{"formula": "IrLiSiO4", "sg": "#91", "xc": "DFT (r2SCAN)", "net spin moment [μB per atom]": 0.00}